First-principles data

reaction Ru(C2H5)Cp(CO)2* → Ru(cyclo[CCHCHCHCH])(C2H5)(CO)2* + H* on Ru(0001) precovered with 3.8 NH per nm², 1.59 nm² cell / RPBE//rev-vdW-DF2 (remark: the barrier may be too high, as the path starts above the reactants' lowest state) / transition-state level on the energy profile, with the gas-phase reactant as zero: 0.87 eV / change in transition-state energy from the clean surface, with both energies relative to the gas: 0.72 eV
reaction AlH3(N(CH3)3)* → AlH3* + N(CH3)3* on Al/Ni-terminated NiAl(110) precovered with 6.4 Cl per nm², 0.94 nm² cell / RPBE//rev-vdW-DF2 (remark: the search may have missed a lower arrangement of the layer; only an estimate, as no saddle converged) / transition-state level on the energy profile, with the gas-phase reactant as zero: -0.28 eV
the reaction SiF3N(CH3)2* → SiF2N(CH3)2* + F* on Ni/Si-terminated NiSi(111) / RPBE//rev-vdW-DF2 (remark: the saddle is mainly another motion than the bond's breaking) / transition-state level on the energy profile, with the gas-phase reactant as zero: 1.11 eV
the reaction MoOCl4* → MoOCl3* + Cl* on Mo(110) precovered with 10.7 Si per nm², 1.12 nm² cell / optB88-vdW//rev-vdW-DF2 (remark: the same calculation in rev-vdW-DF2 missed its lab check on clean surfaces' barriers) / transition-state level on the energy profile, with the gas-phase reactant as zero: -2.37 eV
H loss from cyclo[CH(CH2CH3)CH2CH2CH2CH2]* to the surface, giving cyclo[C(CH2CH3)CH2CH2CH2CH2]* + H*, on Co(0001) / RPBE//rev-vdW-DF2 / transition-state level on the energy profile, with the gas-phase reactant as zero: 2.09 eV
the reaction SiCl3OC(CH3)(CHC(CH3)(O))* → acac* + SiCl3* on Ru/Si-terminated CsCl-type RuSi(110), acac: acetylacetonate / rev-vdW-DF2 (remark: this method missed its lab check; DFT didn't follow the whole path) / transition-state level on the energy profile, with the gas-phase reactant as zero: -0.50 eV
elementary step AlH2F* + * → AlHF* + H* on Rh(111) / optB88-vdW//rev-vdW-DF2 (remark: the same calculation in rev-vdW-DF2 missed its lab check) / transition-state level on the energy profile, with the gas-phase reactant as zero: -3.39 eV
dissociation of adsorbed C2H6 into 2 adsorbed CH3 on the Al/Ir-terminated IrAl(110) surface / RPBE//rev-vdW-DF2 / transition-state level on the energy profile, with the gas-phase reactant as zero: 3.29 eV